Calculated properties

r2SCAN meta-GGA run on Rb2F3 (Cmc21) finished: electrons per atom (filled shells, Rb 4p) = 6.0, band centre from the valence band top (filled shells, Rb 4p) = -7.71 eV, electrons per atom (filled shells, F 2p) = 5.6, band centre from the valence band top (filled shells, F 2p) = -1.43 eV
r2SCAN meta-GGA run on PdAu3Zn6 (P21/m) finished: electrons per atom (filled shells, Pd 4d) = 9.6, band centre from the Fermi level (filled shells, Pd 4d) = -3.23 eV, electrons per atom (filled shells, Au 5d) = 9.8, band centre from the Fermi level (filled shells, Au 5d) = -5.22 eV, electrons per atom (filled shells, Zn 3d) = 10, band centre from the Fermi level (filled shells, Zn 3d) = -7.83 eV
r2SCAN meta-GGA run on Y5Rh2Au (I4/mcm) finished: electrons per atom (filled shells, Y 4d) = 2.0, band centre from the Fermi level (filled shells, Y 4d) = -1.97 eV, electrons per atom (filled shells, Rh 4d) = 8.4, band centre from the Fermi level (filled shells, Rh 4d) = -2.68 eV, electrons per atom (filled shells, Au 5d) = 9.6, band centre from the Fermi level (filled shells, Au 5d) = -4.89 eV
r2SCAN meta-GGA run on Ca2Rh3AlSi4 (P-4m2) finished: electrons per atom (filled shells, Rh 4d) = 8.5, band centre from the Fermi level (filled shells, Rh 4d) = -3.09 eV, electrons per atom (filled shells, Al 3p) = 2.3, band centre from the Fermi level (filled shells, Al 3p) = -4.31 eV, electrons per atom (filled shells, Si 3p) = 3.0, band centre from the Fermi level (filled shells, Si 3p) = -3.54 eV
r2SCAN meta-GGA run on Sr4In3Ge (Pmm2) finished: electrons per atom (filled shells, In 5s) = 1.4, band centre from the Fermi level (filled shells, In 5s) = -5.18 eV, electrons per atom (filled shells, In 5p) = 2.8, band centre from the Fermi level (filled shells, In 5p) = -1.41 eV, electrons per atom (filled shells, Ge 4s) = 1.6, band centre from the Fermi level (filled shells, Ge 4s) = -7.79 eV
r2SCAN meta-GGA run on Ce2MnN3 (Immm) finished: electrons per atom (filled shells, N 2p) = 4.0, band centre from the Fermi level (filled shells, N 2p) = -3.49 eV
r2SCAN meta-GGA run on Sr2ZnH6 (P-3m1) finished: electrons per atom (filled shells, Zn 3d) = 10, band centre from the valence band top (filled shells, Zn 3d) = -6.79 eV, electrons per atom (filled shells, H 1s) = 1.6, band centre from the valence band top (filled shells, H 1s) = -3.34 eV
r2SCAN meta-GGA run on TiFeSb (Pnma) finished: electrons per atom (filled shells, Ti 3d) = 3.0, band centre from the Fermi level (filled shells, Ti 3d) = -1.99 eV, electrons per atom (filled shells, Fe 3d) = 6.9, band centre from the Fermi level (filled shells, Fe 3d) = -2.47 eV, electrons per atom (filled shells, Sb 5s) = 1.5, band centre from the Fermi level (filled shells, Sb 5s) = -10.87 eV